Calculated properties

Q: What does DFT (PBEsol) give for MgCd4S4Te (I-4m2)?
A: The heat of formation is -0.72 eV atom⁻¹.

Task: estimate the RPA@PBEsol result for Au2Pd3Ti (Cmmm) (remark: doubtful: it includes the strain energy of another functional's geometry).
Answer: heat of formation -0.45 eV atom⁻¹

Task: estimate the BEEF-vdW result for TiTaWAl (P4mm).
Answer: heat of formation -0.22 eV atom⁻¹

Task: estimate the MS0 result for BeZnSi2As4 (I-42m) (remark: doubtful: it includes the strain energy of another functional's geometry).
Answer: heat of formation -0.22 eV atom⁻¹

Task: estimate the DFT-LDA result for CaIrAl3 (I4mm).
Answer: heat of formation -0.54 eV atom⁻¹

Task: estimate the DFT-LDA result for stannite CdCu2SiTe4 (remark: doubtful: it includes the strain energy of another functional's geometry).
Answer: heat of formation -0.08 eV atom⁻¹

Q: What does DFT (PBEsol) give for Al4GaAs4Sb (I-4m2)?
A: The heat of formation is -0.32 eV atom⁻¹.

Q: What does r²SCAN+D3(BJ) give for Au2VZr5 (P-4m2) (remark: not the ground state)?
A: The heat of formation is -0.33 eV atom⁻¹.

Q: What does TPSS give for Hg3Zn5S8 (P3m1) (remark: doubtful: it includes the strain energy of another functional's geometry)?
A: The heat of formation is -0.48 eV atom⁻¹.

Q: What does HSE06 hybrid DFT give for GaAl3AsSb3 (Pmm2)?
A: The heat of formation is -0.32 eV atom⁻¹.

Task: estimate the RPA@r²SCAN result for LaHBrI (R3m).
Answer: heat of formation -1.71 eV atom⁻¹

Task: estimate the DFT (PBEsol) result for SnHfMg4O8 (F-43m).
Answer: heat of formation -2.67 eV atom⁻¹

Q: What does vdW-DF-cx give for Hf3CaSrO8 (Cm) (remark: doubtful: it includes the strain energy of another functional's geometry)?
A: The heat of formation is -3.56 eV atom⁻¹.

Task: estimate the r²SCAN+rVV10 result for CsKGeCl6 (F-43m).
Answer: heat of formation -1.70 eV atom⁻¹

Q: What does HSE06 hybrid DFT give for GaLaCaSi (Amm2) (remark: doubtful: it includes the strain energy of another functional's geometry)?
A: The heat of formation is -0.68 eV atom⁻¹.

Task: estimate the DFT (PBEsol) result for BeZn3Se3Te (R3m).
Answer: heat of formation -0.56 eV atom⁻¹

Q: What does r2SCAN meta-GGA give for MnFe2ZnN (P4/mmm)?
A: The heat of formation is -0.17 eV atom⁻¹.

Task: estimate the optPBE-vdW result for KHI2 (R-3m).
Answer: heat of formation -0.93 eV atom⁻¹

Task: estimate the r²SCAN+SOC result for AgNaAsCl6 (C2).
Answer: heat of formation -0.94 eV atom⁻¹

Task: estimate the rVV10 result for Mg6SeSTe4 (C2/m) (remark: doubtful: it includes the strain energy of another functional's geometry).
Answer: heat of formation -0.94 eV atom⁻¹

Task: estimate the MS-B86bl result for Ga4Ba (I4/mmm).
Answer: heat of formation -0.48 eV atom⁻¹

Task: estimate the r²SCAN+rVV10+SOC result for AuZrBr6 (P-1).
Answer: heat of formation -1.19 eV atom⁻¹

Task: estimate the r2SCAN meta-GGA result for AgPdV2S4 (P-3m1).
Answer: heat of formation -0.84 eV atom⁻¹

Q: What does mBEEF give for La2CSe (P63/mmc)?
A: The heat of formation is -1.16 eV atom⁻¹.

Task: estimate the vdW-DF result for AgY2Mg (P4mm) (remark: doubtful: it includes the strain energy of another functional's geometry).
Answer: heat of formation -0.14 eV atom⁻¹

Task: estimate the revTPSS result for Pb6S5 (C2/m) (remark: doubtful: it includes the strain energy of another functional's geometry).
Answer: heat of formation -0.42 eV atom⁻¹

Task: estimate the r2SCAN meta-GGA result for BaRbP (F-43m).
Answer: heat of formation -0.79 eV atom⁻¹

Task: estimate the rVV10 result for Re2TaS5Se (P3m1).
Answer: heat of formation -0.58 eV atom⁻¹

Q: What does r2SCAN meta-GGA give for PdAgO2 (Pmmm)?
A: The heat of formation is -0.40 eV atom⁻¹.

Task: estimate the r²SCAN+D3(BJ)-ATM result for Pd2Zr3Hf (P4mm).
Answer: heat of formation -0.51 eV atom⁻¹

Q: What does DFT-LDA give for NiMgP (P-6m2)?
A: The heat of formation is -0.61 eV atom⁻¹.

Task: estimate the rev-vdW-DF2 result for PtK2S2 (Cmc21).
Answer: heat of formation -1.02 eV atom⁻¹